r2SCAN run on monoclinic ordered MoS0.6Se1.4 in Cm, monoclinic, freestanding sheet, 1L nanosheet finished: mean electron effective mass = 0.49 m_e
PBEsol run on triclinic Sc8RuCu2 in P-1, triclinic, neutral scandium vacancy (next to 1 Cu and 1 Ru), 33-site supercell (remark: doubtful: a label or description may not fit the structure that was computed) finished: density of states within about 0.4 eV of the Fermi level = 0.938 states/eV per atom
PBEsol run on orthorhombic Pd6Au5Al(001) slab in Immm, orthorhombic, d_slab = 6.2 Å finished: density of states within about 0.2 eV of the Fermi level = 0.546 states/eV per atom
HISS run on orthorhombic LaPd2Au(001) slab in Pmma, orthorhombic, d_slab = 20.5 Å finished: theoretical band gap = 0.00 eV
PBEsol+DMFT run on orthorhombic Pt6Ni5P(001) slab in Immm, orthorhombic, d_slab = 5.7 Å finished: largest lasting moment of a d shell in the paramagnet = 0.886 μB, largest instantaneous moment of a d shell = 1.069 μB
HISS+SOC run on tetragonal Ca4SnP in P4/mmm, tetragonal finished: density of states within about 0.2 eV of the Fermi level = 0.342 states/eV per atom
r2SCAN run on cubic Ba2Au(001) slab in Fd-3m, cubic, d_slab = 9.9 Å finished: surface energy = 0.35 J/m2
SevenNet-0 (machine-learned potential) run on YCu4Al2 in I4/mmm, Au substituting for Cu, 1 in 16 finished: substitution energy = -0.49 eV
r2SCAN run on Mg3Y2Sc in P4/mmm finished: volume = 26.2 Å³/atom
PBEsol+D3 run on orthorhombic InGaSSe(110) slab in Pmn2_1, orthorhombic, d_slab = 11.8 Å (remark: doubtful: it includes the strain energy of another functional's geometry) finished: surface energy = 0.49 J/m2
r2SCAN+rVV10 run on orthorhombic CoPt5(010) slab in Cmmm, orthorhombic, d_slab = 17.4 Å (remark: doubtful: it includes the strain energy of another functional's geometry) finished: surface energy = 2.33 J/m2
HSE06 run on rhombohedral Co3Ga3Ge in R-3m, rhombohedral finished: density of states within about 0.4 eV of the Fermi level = 0.265 states/eV per atom, spin polarisation near the Fermi level = 16.53 %, largest spin moment on one atom = 0.797 μB
EV93 run on Zr3Pd4Sb4 in I-42m, neutral Zr vacancy (site 2 of 2), 33-atom cell finished: theoretical widest gap near the Fermi level = 0.307 eV, theoretical gap between filled and empty levels = 0.000 eV
HSE06 run on Ta2MoPd in P4/mmm, (110) surface, 11.4 Å film finished: theoretical band gap = 0.00 eV
PBEsol run on cubic MnCr3Pt12 in Im-3m, cubic finished: density of states within about 0.4 eV of the Fermi level = 1.067 states/eV per atom, spin polarisation near the Fermi level = 56.48 %, largest spin moment on one atom = 3.686 μB, magnetocrystalline anisotropy (positive for an easy axis) = 0.000 meV/atom, magnetocrystalline anisotropy per volume (positive for an easy axis) = 0.000 MJ/m³, orbital moment of the most magnetic element = 0.064 μB
BEEF-vdW run on Ti2Ta2Ru3Cu in R3m, Ag substituting for Cu, 1 in 4 (remark: doubtful: it includes the strain energy of another functional's geometry) finished: substitution energy = 1.02 eV
MEAM (force field) run on hexagonal WNi2(10-10) slab in P6/mmm, hexagonal, d_slab = 3.5 Å finished: surface energy = 2.25 J/m2
r2SCAN+D3(BJ) run on monoclinic HfZrTiTe3Se3 in Cm, monoclinic finished: density = 6.390 g/cm³, mean distance to the nearest neighbour = 2.679 Å, lattice constant a = 14.45 Å, lattice constant b = 3.795 Å, lattice constant c = 9.325 Å, β of the conventional cell = 107.7 °
PBEsol run on monoclinic SrWO4 in P2/c, monoclinic finished: shortest distance between two atoms = 1.780 Å
r2SCAN run on monoclinic Ca4Au5Si3 in Cm, monoclinic, neutral silicon vacancy (site 1 of 3), 36-site supercell finished: density of states within about 0.4 eV of the Fermi level = 0.332 states/eV per atom
HSEsol run on trigonal KMnSbI6 in P312, trigonal, neutral iodine vacancy, 27-site supercell (remark: doubtful) finished: theoretical widest gap near the Fermi level = 1.403 eV
MACE-MPA-0 (machine-learned potential) run on rhombohedral LaAg8Te6 in R-3, rhombohedral (remark: without LO-TO splitting) finished: highest zone-center phonon frequency = 141 cm-1
r2SCAN run on hexagonal Pt2Si3 in P6_3/mmc, hexagonal, germanium-on-platinum substitution, 1 in every 12 substituted finished: lattice constant a = 3.943 Å, lattice constant c = 11.97 Å, mean distance from the doped site to its 8 nearest neighbours = 2.671 Å, change in volume per atom = 1.360 %
r2SCAN run on tetragonal La2ZnO2 in I4/mmm, tetragonal, neutral oxygen vacancy, 25-site supercell finished: density of states within about 0.4 eV of the Fermi level = 0.566 states/eV per atom
SevenNet-0 (machine-learned potential) run on trigonal Cs2ScCoBr6 in P-3m1, trigonal, neutral native cesium interstitial, relative to the pure elements, supercell of 30 atoms finished: formation energy = 0.01 eV
PET-OMat-S (machine-learned potential) run on GaAl2AsSb2 in Cm finished: volume = 27.8 Å³/atom
HSE06 run on tetragonal Sr2CaInN in P4/mmm, tetragonal, lead-on-strontium substitution, 1 in every 16 substituted (remark: doubtful: it includes the strain energy of another functional's geometry) finished: substitution energy = 0.97 eV
SG4 run on tetragonal Zr2CuAs4 in P-4m2, tetragonal finished: density of states within about 0.4 eV of the Fermi level = 0.275 states/eV per atom
r2SCAN run on monoclinic Ca3Pd2Au7(100) slab in C2/m, monoclinic, d_slab = 9.0 Å finished: surface energy = 0.94 J/m2
MVS run on tetragonal Ca2Rh4AlSi3 in P-4m2, tetragonal finished: density of states within about 0.4 eV of the Fermi level = 0.411 states/eV per atom
PET-OMat-S (machine-learned potential) run on tetragonal Zr3Fe2Cu in P4/mmm, tetragonal finished: elastic constant C44 = 36.94 GPa, Poisson's ratio (Hill average) = 0.349, longitudinal speed of sound in a polycrystal = 4.961 km/s, transverse speed of sound in a polycrystal = 2.387 km/s, elastic Debye temperature = 314.1 K
HSE06 run on tetragonal LaCoPdSb2(110) slab in P4/nmm, tetragonal, d_slab = 4.5 Å finished: theoretical band gap = 0.00 eV